DFT results

Q: What does r2SCAN+rVV10 give for Hf<sub>0.5</sub>Zr<sub>0.5</sub>O<sub>2</sub>:(Sc,Mo) in the polar Pca2₁ phase, on 12.5% and 6.25% of cation sites respectively (unstressed, one Hf<sub>13</sub>Zr<sub>13</sub>Sc<sub>4</sub>Mo<sub>2</sub>O<sub>64</sub> SQS, uniform polarization inversion, polar → tetragonal → reversed polar) (remark: this method missed its lab check; real films switch at far lower fields)?
A: The E<sub>c</sub> (intrinsic, max. path slope, forward) is 10.5 MV/cm and the intrinsic coercive field from max. dE/dP along the path, backward switching is 8.5 MV/cm.

Task: estimate the LDA result for polar orthorhombic ZrO<sub>2</sub> (space group 29) with cation-site La at 6.25% and compensating O vacancies on 1.56% of the O sublattice (film orientation (111), biaxial strain -1%, one Zr<sub>30</sub>La<sub>2</sub>O<sub>63</sub> SQS, switching path: uniform, via Pbcm, oxygen through the cation planes) (remark: the same calculation in r2SCAN+rVV10 missed its lab check; real films switch at far lower fields).
Answer: E<sub>c</sub> (intrinsic, max. path slope, forward) 14.8 MV/cm and intrinsic coercive field from max. dE/dP along the path, backward switching 14.0 MV/cm

Q: What does r2SCAN+rVV10 give for wurtzite AlN with Si on 4.17% of the cation sites and C on 4.17% of the anion sites (stress-free, one quasi-random Al46Si2C2N46 cell, uniform polarization reversal through the layered hexagonal structure) (remark: this method missed its lab check; real films switch at far lower fields)?
A: The E<sub>c</sub> (intrinsic, max. path slope, forward) is 32.0 MV/cm and the intrinsic coercive field from max. dE/dP along the path, backward switching is 32.6 MV/cm.

Q: What does r2SCAN+rVV10 give for polar orthorhombic (Pca21) Hf0.5Zr0.5O2 with Sr on 3.12% of the cation sites and compensating vacancies on 1.56% of the O sites ((111) film at -3% biaxial strain, one quasi-random Zr16Hf15SrO63 cell, uniform polarization reversal through the tetragonal structure) (remark: this method missed its lab check; the tetragonal structure is distorted; real films switch at far lower fields)?
A: The E<sub>c</sub> (intrinsic, max. path slope, forward) is 16.5 MV/cm and the intrinsic coercive field from max. dE/dP along the path, backward switching is 9.3 MV/cm.

Q: What does r2SCAN+rVV10 give for HfO<sub>2</sub>:(Y,V) in the polar Pca2₁ phase, on 3.12% and 3.12% of cation sites respectively (unstressed, a single quasi-random Hf<sub>30</sub>YVO<sub>64</sub> supercell, uniform P reversal in which polar and spacer layers trade places) (remark: this method missed its lab check; another path to the same state is lower; real films switch at far lower fields)?
A: The E<sub>c</sub> (intrinsic, max. path slope, forward) is 14.1 MV/cm and the intrinsic coercive field from max. dE/dP along the path, backward switching is 15.0 MV/cm.

Q: What does PBEsol give for the polar Pca2₁ phase of HfO<sub>2</sub> with 3.12 cat.% Al and H on 1.56% of anion sites (unstressed, a single quasi-random Hf<sub>31</sub>AlO<sub>63</sub>H supercell, uniform P reversal in which polar and spacer layers trade places) (remark: the same calculation in r2SCAN+rVV10 missed its lab check; another path to the same state is lower; real films switch at far lower fields)?
A: The E<sub>c</sub> (intrinsic, max. path slope, forward) is 16.4 MV/cm and the intrinsic coercive field from max. dE/dP along the path, backward switching is 14.1 MV/cm.

Task: estimate the r2SCAN+rVV10 result for polar orthorhombic Hf<sub>0.25</sub>Zr<sub>0.75</sub>O<sub>2</sub> (space group 29) with cation-site Y at 6.25% and compensating O vacancies on 1.56% of the O sublattice (unstressed, a single quasi-random Zr<sub>23</sub>Hf<sub>7</sub>Y<sub>2</sub>O<sub>63</sub> supercell, uniform P reversal in which polar and spacer layers trade places) (remark: this method missed its lab check; real films switch at far lower fields).
Answer: E<sub>c</sub> (intrinsic, max. path slope, forward) 8.7 MV/cm and intrinsic coercive field from max. dE/dP along the path, backward switching 7.1 MV/cm

Task: estimate the r2SCAN+rVV10 result for polar orthorhombic HfO<sub>2</sub> (space group 29) with cation-site Y at 6.25% and compensating O vacancies on 1.56% of the O sublattice (film orientation (001), biaxial strain +3%, one Hf<sub>30</sub>Y<sub>2</sub>O<sub>63</sub> SQS, switching path: uniform, via Pbcm, oxygen through the cation planes) (remark: this method missed its lab check; real films switch at far lower fields).
Answer: E<sub>c</sub> (intrinsic, max. path slope, forward) 17.3 MV/cm and intrinsic coercive field from max. dE/dP along the path, backward switching 16.5 MV/cm

Q: What does PBEsol give for HfO<sub>2</sub>:(Si,Sn) in the polar Pca2₁ phase, on 3.12% and 3.12% of cation sites respectively (unstressed, a single quasi-random Hf<sub>30</sub>SiSnO<sub>64</sub> supercell, uniform P reversal in which polar and spacer layers trade places) (remark: the same calculation in r2SCAN+rVV10 missed its lab check; another path to the same state is lower; real films switch at far lower fields)?
A: The E<sub>c</sub> (intrinsic, max. path slope, forward) is 11.5 MV/cm and the intrinsic coercive field from max. dE/dP along the path, backward switching is 10.5 MV/cm.

Q: What does LDA give for polar orthorhombic HfO<sub>2</sub> (space group 29) with cation-site Gd at 6.25% and compensating O vacancies on 1.56% of the O sublattice (film orientation (111), biaxial strain -3%, one Hf<sub>30</sub>Gd<sub>2</sub>O<sub>63</sub> SQS, switching path: uniform, via Pbcm, oxygen through the cation planes) (remark: the same calculation in r2SCAN+rVV10 missed its lab check; real films switch at far lower fields)?
A: The E<sub>c</sub> (intrinsic, max. path slope, forward) is 15.1 MV/cm and the intrinsic coercive field from max. dE/dP along the path, backward switching is 15.5 MV/cm.

Q: What does PBEsol give for polar orthorhombic (Pca21) Hf0.5Zr0.5O2 with Al on 6.25% of the cation sites and W on 3.12% of the cation sites (stress-free, one quasi-random Zr15Hf14Al2WO64 cell, uniform polarization reversal with the polar and spacer layers swapping roles) (remark: the same calculation in r2SCAN+rVV10 missed its lab check; another path to the same state is lower; real films switch at far lower fields)?
A: The E<sub>c</sub> (intrinsic, max. path slope, forward) is 9.8 MV/cm and the intrinsic coercive field from max. dE/dP along the path, backward switching is 9.5 MV/cm.

Task: estimate the r2SCAN result for wurtzite GaN with Mg on 16.7% of the cation sites and Ti on 16.7% of the cation sites ((0001) film at +2% biaxial strain, one quasi-random Ga32Mg8Ti8N48 cell, uniform polarization reversal through the layered hexagonal structure) (remark: the same calculation in r2SCAN+rVV10 missed its lab check; real films switch at far lower fields).
Answer: E<sub>c</sub> (intrinsic, max. path slope, forward) 21.6 MV/cm and intrinsic coercive field from max. dE/dP along the path, backward switching 21.8 MV/cm

Q: What does PBEsol give for polar orthorhombic Hf<sub>0.5</sub>Zr<sub>0.5</sub>O<sub>2</sub> (space group 29) with cation-site La at 12.5% and compensating O vacancies on 3.12% of the O sublattice (film orientation (111), biaxial strain 0%, one Hf<sub>14</sub>Zr<sub>14</sub>La<sub>4</sub>O<sub>62</sub> SQS, switching path: uniform, via Pbcm, oxygen through the cation planes) (remark: the same calculation in r2SCAN+rVV10 missed its lab check; includes an atom's hop to another site; real films switch at far lower fields)?
A: The E<sub>c</sub> (intrinsic, max. path slope, forward) is 16.8 MV/cm and the intrinsic coercive field from max. dE/dP along the path, backward switching is 29.4 MV/cm.

Task: estimate the r2SCAN+rVV10 result for non-centrosymmetric orthorhombic Pca21 HfO<sub>2</sub> co-substituted with N on 1.56% of the anion positions and F on 1.56% of the anion positions (crossing pathway (O through the cation planes, via Pbcm), uniform ferroelectric switching in a Hf<sub>32</sub>O<sub>62</sub>NF supercell at zero stress) (remark: this method missed its lab check; real films switch at far lower fields).
Answer: E<sub>c</sub> (intrinsic, max. path slope, forward) 19.3 MV/cm and intrinsic coercive field from max. dE/dP along the path, backward switching 19.3 MV/cm

Task: estimate the r2SCAN+rVV10 result for wurtzite AlN with Zn on 16.7% of the cation sites and Zr on 16.7% of the cation sites ((0001) film at -1% biaxial strain, one quasi-random Al32Zn8Zr8N48 cell, uniform polarization reversal through the layered hexagonal structure) (remark: this method missed its lab check; real films switch at far lower fields).
Answer: E<sub>c</sub> (intrinsic, max. path slope, forward) 31.8 MV/cm and intrinsic coercive field from max. dE/dP along the path, backward switching 31.8 MV/cm

Q: What does LDA give for polar orthorhombic (Pca21) Hf0.5Zr0.5O2 with Ba on 3.12% of the cation sites and compensating vacancies on 1.56% of the O sites ((111) film at -1% biaxial strain, one quasi-random Zr16Hf15BaO63 cell, uniform polarization reversal with oxygen crossing the cation planes, through Pbcm) (remark: the same calculation in r2SCAN+rVV10 missed its lab check; real films switch at far lower fields)?
A: The E<sub>c</sub> (intrinsic, max. path slope, forward) is 19.1 MV/cm and the intrinsic coercive field from max. dE/dP along the path, backward switching is 17.7 MV/cm.

Q: What does r2SCAN give for polar orthorhombic (Pca21) Hf0.5Zr0.5O2 with Al on 6.25% of the cation sites and Ta on 6.25% of the cation sites ((001) film at -2% biaxial strain, one quasi-random Hf14Zr14Al2Ta2O64 cell, uniform polarization reversal with oxygen crossing the cation planes, through Pbcm) (remark: the same calculation in r2SCAN+rVV10 missed its lab check; real films switch at far lower fields)?
A: The E<sub>c</sub> (intrinsic, max. path slope, forward) is 14.9 MV/cm and the intrinsic coercive field from max. dE/dP along the path, backward switching is 15.2 MV/cm.

Q: What does LDA give for polar orthorhombic HfO<sub>2</sub> (space group 29) with cation-site Sc at 12.5% and compensating O vacancies on 3.12% of the O sublattice ((111) layer under equibiaxial strain of +2%, one Hf<sub>28</sub>Sc<sub>4</sub>O<sub>62</sub> special quasi-random cell, domain-wall-free polarization reversal through the tetragonal phase) (remark: the same calculation in r2SCAN+rVV10 missed its lab check; the tetragonal structure is distorted; real films switch at far lower fields)?
A: The E<sub>c</sub> (intrinsic, max. path slope, forward) is 13.8 MV/cm and the intrinsic coercive field from max. dE/dP along the path, backward switching is 18.0 MV/cm.

Q: What does r2SCAN+rVV10 give for ZrO<sub>2</sub>:(Mg,Nb) in the polar Pca2₁ phase, on 6.25% and 12.5% of cation sites respectively (unstressed, one Zr<sub>26</sub>Nb<sub>4</sub>Mg<sub>2</sub>O<sub>64</sub> SQS, uniform polarization inversion, polar → tetragonal → reversed polar) (remark: this method missed its lab check; real films switch at far lower fields)?
A: The E<sub>c</sub> (intrinsic, max. path slope, forward) is 6.8 MV/cm and the intrinsic coercive field from max. dE/dP along the path, backward switching is 9.7 MV/cm.

Task: estimate the r2SCAN result for polar orthorhombic (Pca21) HfO2 with Sr on 6.25% of the cation sites and W on 6.25% of the cation sites (stress-free, one quasi-random Hf28Sr2W2O64 cell, uniform polarization reversal through the tetragonal structure) (remark: the same calculation in r2SCAN+rVV10 missed its lab check; real films switch at far lower fields).
Answer: E<sub>c</sub> (intrinsic, max. path slope, forward) 6.6 MV/cm and intrinsic coercive field from max. dE/dP along the path, backward switching 7.5 MV/cm

Q: What does PBEsol give for ZrO<sub>2</sub>:(Y,W) in the polar Pca2₁ phase, on 12.5% and 6.25% of cation sites respectively (zero stress, single Zr<sub>26</sub>Y<sub>4</sub>W<sub>2</sub>O<sub>64</sub> SQS, homogeneous polarization switching via Pbcm, O ions crossing the cation planes) (remark: the same calculation in r2SCAN+rVV10 missed its lab check; real films switch at far lower fields)?
A: The E<sub>c</sub> (intrinsic, max. path slope, forward) is 16.2 MV/cm and the intrinsic coercive field from max. dE/dP along the path, backward switching is 17.1 MV/cm.

Task: estimate the PBEsol result for wurtzite GaN with Lu on 33.3% of the cation sites ((0001) film at +2% biaxial strain, one quasi-random Ga32Lu16N48 cell, uniform polarization reversal through the layered hexagonal structure) (remark: the same calculation in r2SCAN+rVV10 missed its lab check; real films switch at far lower fields).
Answer: E<sub>c</sub> (intrinsic, max. path slope, forward) 20.4 MV/cm and intrinsic coercive field from max. dE/dP along the path, backward switching 20.5 MV/cm

Task: estimate the r2SCAN result for polar orthorhombic (Pca21) Hf0.25Zr0.75O2 with Mg on 6.25% of the cation sites and compensating vacancies on 3.12% of the O sites (stress-free, one quasi-random Zr23Hf7Mg2O62 cell, uniform polarization reversal with the polar and spacer layers swapping roles) (remark: the same calculation in r2SCAN+rVV10 missed its lab check; real films switch at far lower fields).
Answer: E<sub>c</sub> (intrinsic, max. path slope, forward) 8.3 MV/cm and intrinsic coercive field from max. dE/dP along the path, backward switching 4.0 MV/cm

Q: What does LDA give for polar orthorhombic Hf<sub>0.75</sub>Zr<sub>0.25</sub>O<sub>2</sub> (space group 29) with cation-site La at 6.25% and compensating O vacancies on 1.56% of the O sublattice (unstressed, one Hf<sub>23</sub>Zr<sub>7</sub>La<sub>2</sub>O<sub>63</sub> SQS, uniform polarization inversion, polar → tetragonal → reversed polar) (remark: the same calculation in r2SCAN+rVV10 missed its lab check; the tetragonal structure is distorted; real films switch at far lower fields)?
A: The E<sub>c</sub> (intrinsic, max. path slope, forward) is 18.7 MV/cm and the intrinsic coercive field from max. dE/dP along the path, backward switching is 10.0 MV/cm.

Task: estimate the r2SCAN result for polar orthorhombic (Pca21) ZrO2 with Ga on 6.25% of the cation sites and compensating vacancies on 1.56% of the O sites ((001) film at 0% biaxial strain, one quasi-random Zr30Ga2O63 cell, uniform polarization reversal with the polar and spacer layers swapping roles) (remark: the same calculation in r2SCAN+rVV10 missed its lab check; real films switch at far lower fields).
Answer: E<sub>c</sub> (intrinsic, max. path slope, forward) 4.1 MV/cm and intrinsic coercive field from max. dE/dP along the path, backward switching 2.7 MV/cm

Q: What does r2SCAN+rVV10 give for Hf<sub>0.5</sub>Zr<sub>0.5</sub>O<sub>2</sub>, polar orthorhombic Pca21 structure, O sublattice 3.12% vacant with no charge compensation (film orientation (001), biaxial strain -2%, one Hf<sub>16</sub>Zr<sub>16</sub>O<sub>62</sub> SQS, switching path: uniform, via Pbcm, oxygen through the cation planes) (remark: this method missed its lab check; real films switch at far lower fields)?
A: The E<sub>c</sub> (intrinsic, max. path slope, forward) is 17.4 MV/cm and the intrinsic coercive field from max. dE/dP along the path, backward switching is 17.2 MV/cm.

Q: What does r2SCAN give for polar orthorhombic HfO<sub>2</sub> (space group 29) with cation-site Tm at 6.25% and compensating O vacancies on 1.56% of the O sublattice (zero stress, single Hf<sub>30</sub>Tm<sub>2</sub>O<sub>63</sub> SQS, homogeneous polarization switching via Pbcm, O ions crossing the cation planes) (remark: the same calculation in r2SCAN+rVV10 missed its lab check; real films switch at far lower fields)?
A: The E<sub>c</sub> (intrinsic, max. path slope, forward) is 19.7 MV/cm and the intrinsic coercive field from max. dE/dP along the path, backward switching is 19.2 MV/cm.

Q: What does r2SCAN give for polar orthorhombic (Pca21) Hf<sub>0.5</sub>Zr<sub>0.5</sub>O<sub>2</sub> with Ce on 12.5% of the cation sites ((111) layer under equibiaxial strain of +2%, one Hf<sub>14</sub>Zr<sub>14</sub>Ce<sub>4</sub>O<sub>64</sub> special quasi-random cell, domain-wall-free polarization reversal through the tetragonal phase) (remark: the same calculation in r2SCAN+rVV10 missed its lab check; real films switch at far lower fields)?
A: The E<sub>c</sub> (intrinsic, max. path slope, forward) is 7.7 MV/cm and the intrinsic coercive field from max. dE/dP along the path, backward switching is 7.1 MV/cm.

Q: What does r2SCAN+rVV10 give for polar orthorhombic Hf<sub>0.5</sub>Zr<sub>0.5</sub>O<sub>2</sub> (space group 29) with cation-site Be at 3.12% and compensating O vacancies on 1.56% of the O sublattice (film orientation (001), biaxial strain -2%, one Zr<sub>16</sub>Hf<sub>15</sub>BeO<sub>63</sub> SQS, switching path: uniform, via Pbcm, oxygen through the cation planes) (remark: this method missed its lab check; real films switch at far lower fields)?
A: The E<sub>c</sub> (intrinsic, max. path slope, forward) is 15.6 MV/cm and the intrinsic coercive field from max. dE/dP along the path, backward switching is 17.3 MV/cm.

Q: What does r2SCAN+rVV10 give for polar orthorhombic HfO<sub>2</sub> (space group 29) with cation-site Nd at 6.25% and compensating O vacancies on 1.56% of the O sublattice (biaxially strained (-2%) (111) film, single Hf<sub>30</sub>Nd<sub>2</sub>O<sub>63</sub> SQS, coherent polarization reversal by exchange of the polar and nonpolar spacer layers) (remark: this method missed its lab check; real films switch at far lower fields)?
A: The E<sub>c</sub> (intrinsic, max. path slope, forward) is 8.8 MV/cm and the intrinsic coercive field from max. dE/dP along the path, backward switching is 9.7 MV/cm.

Task: estimate the PBEsol result for wurtzite GaN with In on 16.7% of the cation sites ((0001) film at +1% biaxial strain, one quasi-random Ga40In8N48 cell, uniform polarization reversal through the layered hexagonal structure) (remark: the same calculation in r2SCAN+rVV10 missed its lab check; real films switch at far lower fields).
Answer: E<sub>c</sub> (intrinsic, max. path slope, forward) 38.9 MV/cm and intrinsic coercive field from max. dE/dP along the path, backward switching 38.8 MV/cm

Task: estimate the r2SCAN+rVV10 result for Hf<sub>0.5</sub>Zr<sub>0.5</sub>O<sub>2</sub>, polar orthorhombic Pca21 structure, O sublattice 1.56% vacant with no charge compensation (film orientation (111), biaxial strain 0%, one Hf<sub>16</sub>Zr<sub>16</sub>O<sub>63</sub> SQS, switching path: uniform, via Pbcm, oxygen through the cation planes) (remark: this method missed its lab check; real films switch at far lower fields).
Answer: E<sub>c</sub> (intrinsic, max. path slope, forward) 15.2 MV/cm and intrinsic coercive field from max. dE/dP along the path, backward switching 15.7 MV/cm